Simulation summary

| crystal | space group | system | theory | result | expt. |
|---|---|---|---|---|---|
| Hg3Sb2Se6 | I-43m | - | r2SCAN+rVV10 | volumetric mass density 6.26 g cm⁻³; E_compound − E_competing phases 27 meV/atom; crystal binding energy relative to isolated atoms 2.43 eV atom⁻¹ | - |
| cubic CsHgCl3 | Pm-3m | - | DFT (r2SCAN) | volumetric mass density 4.84 g cm⁻³; E_compound − E_competing phases 17 meV/atom; crystal binding energy relative to isolated atoms 2.43 eV atom⁻¹ | - |
| Ni8ScSn4Tm3 | Pmm2 | - | DFT (r2SCAN) | volumetric mass density 9.33 g cm⁻³; E_compound − E_competing phases 10 meV/atom; N(EF) 0.54 per eV per atom | - |
| cristobalite-like GeSe2 | I-42d | - | r2SCAN+rVV10 | volumetric mass density 4.73 g cm⁻³; E_compound − E_competing phases -34 meV/atom; crystal binding energy relative to isolated atoms 3.46 eV atom⁻¹ | GeSe2 (amorphous): density = 4.22 g/cm³; GeSe2 (phase not stated): cohesive energy = 3.14 eV per atom (heats of formation) |
| P4Y2Zn3 | P6_3/mmc | - | DFT (r2SCAN) | volumetric mass density 4.57 g cm⁻³; crystal binding energy relative to isolated atoms 3.91 eV atom⁻¹; N(EF) 0.027 per eV per atom | - |
| Br2ClCsGe | Cmc2_1 | - | r2SCAN+rVV10 | volumetric mass density 3.90 g cm⁻³; E_compound − E_competing phases 28 meV/atom; crystal binding energy relative to isolated atoms 3.16 eV atom⁻¹ | - |
| BrInTe | P2_1/c | - | r2SCAN+rVV10 | volumetric mass density 5.14 g cm⁻³; E_compound − E_competing phases -10 meV/atom; crystal binding energy relative to isolated atoms 2.90 eV atom⁻¹ | - |
| HfIr2Mg | Fm-3m | - | DFT (PBEsol) | volumetric mass density 15.44 g cm⁻³; N(EF) 0.07 per eV per atom | - |
| Cu3HgSr4 | P-6m2 | - | DFT (r2SCAN) | volumetric mass density 4.60 g cm⁻³; crystal binding energy relative to isolated atoms 2.56 eV atom⁻¹ | - |
| CoO2Tl | R-3m | - | r2SCAN+U | volumetric mass density 10.19 g cm⁻³; E_compound − E_competing phases 239 meV/atom; N(EF) 0.14 per eV per atom | - |
| ClI3Zn2 | P222_1 | - | r2SCAN+rVV10 | volumetric mass density 4.51 g cm⁻³; E_compound − E_competing phases 9 meV/atom; crystal binding energy relative to isolated atoms 2.36 eV atom⁻¹ | - |
| As2HgNa2Yb | Pmc2_1 | - | DFT (r2SCAN) | volumetric mass density 6.80 g cm⁻³; crystal binding energy relative to isolated atoms 2.48 eV atom⁻¹; N(EF) 0.084 per eV per atom | - |
| CuNaTe2Zn | P3m1 | - | r2SCAN+rVV10 | volumetric mass density 5.54 g cm⁻³; crystal binding energy relative to isolated atoms 2.91 eV atom⁻¹ | - |
| Be2Ge2Th | I4/mmm | - | DFT (r2SCAN) | volumetric mass density 7.89 g cm⁻³; E_compound − E_competing phases 88 meV/atom; crystal binding energy relative to isolated atoms 4.60 eV atom⁻¹; N(EF) 0.25 per eV per atom | - |
| BiFI2La | P-3m1 | - | DFT (r2SCAN) | volumetric mass density 6.00 g cm⁻³; E_compound − E_competing phases 15 meV/atom; crystal binding energy relative to isolated atoms 4.07 eV atom⁻¹ | - |
| IIn2La2 | P6_3/mmc | - | r2SCAN+rVV10 | volumetric mass density 6.57 g cm⁻³; crystal binding energy relative to isolated atoms 3.99 eV atom⁻¹; N(EF) 0.51 per eV per atom | - |
| Au2RbSb2Sr | P-6m2 | - | r2SCAN+rVV10 | volumetric mass density 7.25 g cm⁻³; E_compound − E_competing phases 10 meV/atom; crystal binding energy relative to isolated atoms 3.39 eV atom⁻¹; N(EF) 0.34 per eV per atom | - |
| N3PTi | C2/c | NM calculation | DFT (r2SCAN) | volumetric mass density 3.83 g cm⁻³; crystal binding energy relative to isolated atoms 5.58 eV atom⁻¹ | - |
| AsClK2Mn | P4/nmm | - | r2SCAN+rVV10 | volumetric mass density 2.97 g cm⁻³; E_compound − E_competing phases 18 meV/atom; crystal binding energy relative to isolated atoms 3.24 eV atom⁻¹ | - |
| LiO3Ti3 | Pm-3m | NM calculation | DFT (r2SCAN) | volumetric mass density 4.67 g cm⁻³; crystal binding energy relative to isolated atoms 5.93 eV atom⁻¹; N(EF) 0.705 per eV per atom | - |
| F3O4PSn3 | R3 | - | DFT (r2SCAN) | volumetric mass density 4.41 g cm⁻³; E_compound − E_competing phases -9 meV/atom; crystal binding energy relative to isolated atoms 4.64 eV atom⁻¹ | - |
| BeGeNb2 | P2_1/m | - | DFT (r2SCAN) | volumetric mass density 7.55 g cm⁻³; crystal binding energy relative to isolated atoms 5.64 eV atom⁻¹; N(EF) 0.222 per eV per atom | - |
| Ba3O4Si2Te3 | R3m | - | DFT (r2SCAN) | volumetric mass density 4.94 g cm⁻³; E_compound − E_competing phases 150 meV/atom; crystal binding energy relative to isolated atoms 5.22 eV atom⁻¹ | - |
| AlLi2Zn3 | P6_3/mmc | - | DFT (r2SCAN) | volumetric mass density 4.15 g cm⁻³; E_compound − E_competing phases 12 meV/atom; crystal binding energy relative to isolated atoms 2.04 eV atom⁻¹; N(EF) 0.30 per eV per atom | - |